DFT results

α-cristobalite SiO₂(101) with 4.9 Q³ silanols per nm², reaction O-H* + HfCl4 → O-HfCl3* + HCl, 1.63 nm² periodic slab, gas held at 10 Pa
functional: transition-state theory on r2SCAN+rVV10
remark: this method missed its lab check on sticking probabilities; a higher saddle may lie on the way
log10 of the site-normalized net reaction rate in s⁻¹ at 150 °C, with competing channels neglected: 4.2
log10 of the site-normalized net reaction rate in s⁻¹ at 250 °C, with competing channels neglected: 4.1
log10 of the site-normalized net reaction rate in s⁻¹ at 350 °C, with competing channels neglected: 4.1
log10 of the site-normalized net reaction rate in s⁻¹ at 450 °C, with competing channels neglected: 4.0

wurtzite-structure GaN with 29.2% of its cation sites occupied by Sc, fully relaxed, one Ga₃₄Sc₁₄N₄₈ SQS, uniform switching through the layered hexagonal (P6_3/mmc) structure
functional: r2SCAN
remark: the same calculation in r2SCAN+rVV10 missed its lab check; real films switch at far lower fields
Ec,int from the path's maximum slope, forward direction: 24.1 MV/cm
intrinsic coercive field from the maximum slope of the switching path, backward: 23.9 MV/cm

H₂S adsorption on Ge(100)-2×1 with a single Cl on each atom of every dimer, associative (non-dissociative) adsorption at 0.78 nm⁻²
functional: RPA+rSE@PBEsol//r2SCAN+rVV10
remark: not checked against measurements
Ead (negative values indicate attraction to the surface): -0.18 eV

CH3CH(CH3)NCH adsorbed on Ni(111)
functional: rev-vdW-DF2
remark: this method missed its lab check
energy of formation from CH₄(g), NH₃(g) and H₂(g): 2.76 eV

reaction MeCpH* → (MeCp)* + H* on Sc/Si-terminated ScSi(010) (axes c < a < b), MeCpH: 1-methylcyclopentadiene
functional: harmonic transition-state theory on RPBE//rev-vdW-DF2
log10 of the forward rate constant in s⁻¹ at 200 °C: 11.3
log10 of the forward rate constant in s⁻¹ at 300 °C: 11.7
log10 of the forward rate constant in s⁻¹ at 400 °C: 11.9
log10 of the backward rate constant in site⁻¹ s⁻¹ at 300 °C and unit coverages: 0.8
log10 of the probability of reaction per surface impingement from the gas at 300 °C: -4.4

Ru(0001) with a quarter monolayer of atomic oxygen adsorbed at hcp hollows in a (2×2) arrangement, surface Ru atom (bonded to H and 9 Ru, and to Se of the adsorbate; 1.1 Å below the adsorbate-free surface's top heavy atom) beside reacted H2Se (split into HSe (on Ru) and H (on Ru)), adsorbate coverage of 0.99 per nm²
functional: PBEsol ΔSCF on r2SCAN+rVV10 geometries
remark: its lab check passed, but had no case like this; other products may be lower
Ru 3d5/2 core-level binding energy relative to EF (calibrated against one experimental peak): 279.68 eV
Ru 3d5/2 binding energy shift relative to the substrate peak: -0.32 eV

amorphous HfO₂ slab with an areal density of 6.7 OH per nm², etch step *Hf + *OH + HCl(g) + H2O(g) → *Hf-Cl + H2O(g) + H2O(g) (HCl turning OH into H2O, with H2O as the proton's relay), 1.19 nm² supercell
functional: RPBE//r2SCAN+rVV10
remark: not checked against measurements; one patch of a glass that a learned potential made
co-adsorption energy of both molecules before reaction (negative if bound): -0.35 eV
overall reaction energy, separated reactants to separated products: -0.45 eV
lowest reaction energy found among the sites, separated reactants to separated products: -0.64 eV
reaction energy from the separated reactants to the adsorbed products, before desorption: -0.68 eV
desorption energy of the two gaseous products together: 0.22 eV

cubic BAs (space group F-43m), Ti on B's site, neutral, 1 unpaired electron, Ti relaxed off the site, like an interstitial beside a vacancy, 1e20 defects/cm³
functional: r2SCAN + T-matrix and Boltzmann transport
remark: this method missed its lab check; leaves out scattering by the defect's spin or reorientation; rough, as its electronic state depends on the k-points
reduction in lattice thermal conductivity at 300 K: 94 %
additional thermal resistivity at 300 K: 12 m K/kW

LaGa₂ (space group #191), at the r2SCAN equilibrium geometry
functional: HSE06 + Boltzmann transport with a constant relaxation time
remark: the same calculation in r2SCAN missed its lab check on Hall coefficients for a constant mean free path; the lattice has imaginary phonons at 295 K in one or more functionals; a component's sign depends on the scattering that is assumed
normal Hall coefficient at 295 K (low field along a, negative for n-type conduction): 2.73 ×10⁻¹⁰ m³/C
low-field ordinary RH (295 K, H ∥ c): 2.86 ×10⁻¹⁰ m³/C
directional mean of the ordinary Hall coefficient for ωcτ ≪ 1 at 295 K (RH < 0 for electrons): 2.77 ×10⁻¹⁰ m³/C

amorphous indium gallium zinc oxide with an atomic ratio of In:Ga:Zn = 2:1:1, O atom (bonded to 1 In and 2 Ga; 2.43 Å from the defect) at interstitial H (charge -1; as a hydroxyl; nearest metals Ga at 2.4 Å, Ga at 2.7 Å, In at 2.7 Å, Ga at 2.8 Å and Ga at 3.1 Å)
functional: HSE06 on r2SCAN geometries
remark: such values missed their lab check; a learned potential made the glass; the structure isn't a minimum in HSE06; it may ionize in a larger cell; metals trap two of the electrons, and in HSE06 such forms are almost never as stable as charge +1
C_Q(¹⁷O): 5.27 MHz

splitting of Si(CH₃)(OH)₂–OSi(OH)₃ (a cluster mimicking low-k organosilica) at the Si–O bond by H₃PO₄ under aqueous conditions, associative attack at 1 molar etchant, with 3 more water molecules included explicitly
functional: PBE0-D3(BJ)/SMD//B3LYP-D4
remark: this method missed its lab check; the change with temperature is unreliable
lg(k/s⁻¹) per bond from Eyring theory at 80 °C and c(etchant) = 1 mol/L: -1.1
lg(k/s⁻¹) per bond from Eyring theory at 160 °C and c(etchant) = 1 mol/L: -0.7

the intermediate in the aqueous cleavage of the Si-Si bond of Si(SiH3)(OH)2-SiH3 (a cluster model of silicon) by HF with H3O⁺, 3 further explicit waters, etchant at 1 mol/L, its parts already together, associative path; at this point: adduct
functional: B3LYP-D4/C-PCM
d(Si–Si) for the bond to the leaving group: 2.477 angstrom
d(Si–F) of the new bond: 1.766 angstrom
new bond–leaving group bond angle: 179 degrees

gaseous AlHF, name: fluorohydridoaluminium
functional: B2GP-PLYP-D3(BJ)//ωB97X-D3(BJ)
AIE: 7.72 eV

gas-phase reaction GeMe3(OtBu) → GeMe3(OH) + Me2C=CH2
functional: transition-state theory on ωB97M(2)//PBE0-D3(BJ)
remark: not checked against measurements
log10 of the first-order rate coefficient at the high-pressure limit, in s⁻¹, at 200 °C: -13.4
log10 of the first-order rate coefficient at the high-pressure limit, in s⁻¹, at 300 °C: -8.6
log10 of the first-order rate coefficient at the high-pressure limit, in s⁻¹, at 400 °C: -5.3

ligand-exchange pathway from SiHCl₃ + SiH₂I₂ to SiCl₃I + SiH₃I in the gas phase
functional: ωB97M-V//ωB97X-D3(BJ)
remark: not checked against measurements
298 K activation enthalpy for the singlet channel measured from the separated-reactant asymptote: 199.9 kJ mol⁻¹

CH₃CHC* → CH₂CHC* + H* on Ir(211)
functional: r2SCAN+rVV10//rev-vdW-DF2
remark: the same calculation in rev-vdW-DF2 missed its lab check
forward activation barrier from the adsorbed reactant: 0.39 eV